{"compound": "Pd₂SbSnSr", "space_group": "No. 129", "method": "r2SCAN", "mean Bader charge (Sr) [e]": 1.43, "mean Bader charge (Pd) [e]": -0.75, "mean Bader charge (Sn) [e]": 0.20, "mean Bader charge (Sb) [e]": -0.12}
{"compound": "CuIn₃Sc₅", "space_group": "No. 193", "method": "r2SCAN", "mean Bader charge (Sc) [e]": 1.44, "mean Bader charge (Cu) [e]": -1.38, "mean Bader charge (In) [e]": -1.95}
{"compound": "AuInMnPd", "space_group": "No. 216", "method": "r2SCAN", "mean Bader charge (Mn) [e]": 0.92, "mean Bader charge (Pd) [e]": -0.65, "mean Bader charge (Au) [e]": -0.95, "mean Bader charge (In) [e]": 0.67}
{"compound": "Cu₄GaZn₃", "space_group": "No. 123", "method": "r2SCAN", "mean Bader charge (Cu) [e]": -0.18, "mean Bader charge (Zn) [e]": 0.19, "mean Bader charge (Ga) [e]": 0.14}
{"compound": "Cu₂PtTi", "space_group": "No. 11", "method": "r2SCAN", "mean Bader charge (Ti) [e]": 1.54, "mean Bader charge (Pt) [e]": -1.14, "mean Bader charge (Cu) [e]": -0.20}
{"compound": "Ca2Pd6As", "space_group": "C2/m", "method": "r2SCAN", "mean Bader charge (Ca) [e]": 1.40, "mean Bader charge (Pd) [e]": -0.46, "mean Bader charge (As) [e]": -0.03}
{"compound": "KLiPbS₂", "space_group": "No. 12", "method": "r2SCAN+rVV10", "mean Bader charge (K) [e]": 0.81, "mean Bader charge (Li) [e]": 0.87, "mean Bader charge (Pb) [e]": 0.89, "mean Bader charge (S) [e]": -1.28}
{"compound": "FeGaPSr", "space_group": "No. 129", "method": "r2SCAN", "mean Bader charge (Sr) [e]": 1.36, "mean Bader charge (Fe) [e]": 0.46, "mean Bader charge (Ga) [e]": -0.48, "mean Bader charge (P) [e]": -1.34}
{"compound": "CaGeNi", "space_group": "No. 14", "method": "r2SCAN", "mean Bader charge (Ca) [e]": 1.38, "mean Bader charge (Ni) [e]": -0.62, "mean Bader charge (Ge) [e]": -0.76}
{"compound": "Cu₅Pd₂Zn", "space_group": "No. 55", "method": "r2SCAN", "mean Bader charge (Pd) [e]": -0.44, "mean Bader charge (Cu) [e]": 0.10, "mean Bader charge (Zn) [e]": 0.40}
{"compound": "Ir₅NiRu₄", "space_group": "No. 123", "method": "r2SCAN", "mean Bader charge (Ni) [e]": 0.26, "mean Bader charge (Ru) [e]": 0.28, "mean Bader charge (Ir) [e]": -0.27}
{"compound": "BIn₂OY₆", "space_group": "No. 225", "method": "r2SCAN", "mean Bader charge (Y) [e]": 1.48, "mean Bader charge (In) [e]": -2.36, "mean Bader charge (B) [e]": -2.59, "mean Bader charge (O) [e]": -1.59}
{"compound": "ScSiZr", "space_group": "No. 189", "method": "r2SCAN", "mean Bader charge (Sc) [e]": 1.36, "mean Bader charge (Zr) [e]": 0.94, "mean Bader charge (Si) [e]": -2.30}
{"compound": "La₂ScSn", "space_group": "No. 123", "method": "r2SCAN", "mean Bader charge (La) [e]": 0.56, "mean Bader charge (Sc) [e]": 0.84, "mean Bader charge (Sn) [e]": -1.97}
{"compound": "Ba₂InPaS₆", "space_group": "No. 14", "method": "r2SCAN+rVV10", "mean Bader charge (Ba) [e]": 1.53, "mean Bader charge (In) [e]": 1.48, "mean Bader charge (Pa) [e]": 2.31, "mean Bader charge (S) [e]": -1.14}
{"compound": "Li₃N₄Ni₄Sr₃", "space_group": "No. 71", "method": "r2SCAN", "mean Bader charge (Li) [e]": 0.86, "mean Bader charge (Sr) [e]": 1.42, "mean Bader charge (Ni) [e]": -0.11, "mean Bader charge (N) [e]": -1.60}
{"compound": "Hf₅IrRu₄", "space_group": "No. 123", "method": "r2SCAN", "mean Bader charge (Hf) [e]": 1.61, "mean Bader charge (Ru) [e]": -1.56, "mean Bader charge (Ir) [e]": -1.84}
{"compound": "CdCl₅CsTl₂", "space_group": "No. 140", "method": "r2SCAN+rVV10", "mean Bader charge (Cs) [e]": 0.87, "mean Bader charge (Tl) [e]": 0.75, "mean Bader charge (Cd) [e]": 1.14, "mean Bader charge (Cl) [e]": -0.70}
{"compound": "La3Cu2Ag", "space_group": "P-3m1", "method": "r2SCAN", "mean Bader charge (La) [e]": 1.25, "mean Bader charge (Cu) [e]": -1.23, "mean Bader charge (Ag) [e]": -1.28}
{"compound": "AuBi₂Pr", "space_group": "No. 129", "method": "r2SCAN+rVV10", "mean Bader charge (Pr) [e]": 1.51, "mean Bader charge (Au) [e]": -0.72, "mean Bader charge (Bi) [e]": -0.39}
{"compound": "C₁₆H₁₆Se₂", "space_group": "No. 14", "method": "r2SCAN+rVV10", "mean Bader charge (C) [e]": -0.07, "mean Bader charge (H) [e]": 0.05, "mean Bader charge (Se) [e]": 0.14}
{"compound": "silver(I) hexafluoroantimonate", "space_group": "No. 206", "method": "r2SCAN", "mean Bader charge (Ag) [e]": 0.89, "mean Bader charge (Sb) [e]": 3.40, "mean Bader charge (F) [e]": -0.71}
{"compound": "Mn₅NbTi₄", "space_group": "No. 123", "method": "r2SCAN", "mean Bader charge (Ti) [e]": 1.11, "mean Bader charge (Nb) [e]": 0.65, "mean Bader charge (Mn) [e]": -1.02}
{"compound": "BaMg5Al2", "space_group": "Immm", "method": "r2SCAN", "mean Bader charge (Ba) [e]": 1.16, "mean Bader charge (Mg) [e]": 1.06, "mean Bader charge (Al) [e]": -3.23}